DFT results

- unsupported 6-cation-layer HfO<sub>2</sub> (001) slab cleaved from the antipolar Pbca phase, indexed on a 10.0 × 5.2 × 5.0 Å cell, at +3% biaxial strain, bare: one-shot HSE06 on r2SCAN+rVV10 orbitals and geometries (remark: not checked against measurements; the k-mesh can miss a band edge) VBM depth below the mean vacuum level of the two faces 8.86 eV, mean electron affinity of the two faces 3.21 eV, theoretical E<sub>gap</sub> (counting any surface states) 5.7 eV
- free-standing (001) slab of polar orthorhombic (Pca21) ZrO<sub>2</sub> with 6 cation layers, polar axis c, at -3% biaxial strain, bare, faces named by its polarization as cut: HSE06 on r2SCAN+rVV10 geometries (remark: not checked against measurements; the film left that phase as it relaxed, and what it became depends on the search; the k-mesh can miss a band edge) ionisation potential at the positive polar surface 8.52 eV, ionization energy of the negative polar surface 8.52 eV, depth of the conduction band minimum below the vacuum level of the positive polar face 3.35 eV, EA (negative polar face) 3.35 eV, theoretical E<sub>gap</sub> (counting any surface states) 5.2 eV
- m-Hf<sub>0.5</sub>Zr<sub>0.5</sub>O<sub>2</sub> (001) slab in vacuum (P21/c, 6 cation layers), Hf and Zr in alternate planes, at +1.5% biaxial strain, bare: one-shot HSE06 on r2SCAN+rVV10 orbitals and geometries (remark: not checked against measurements; the k-mesh can miss a band edge) ionisation energy on the higher-vacuum-level side 7.95 eV, lower of the two faces' vacuum levels minus the valence band edge energy 7.87 eV, electron affinity χ on the side with the higher vacuum level 2.85 eV, electron affinity (EA) on the lower-vacuum-level side 2.77 eV, theoretical E<sub>gap</sub> (counting any surface states) 5.1 eV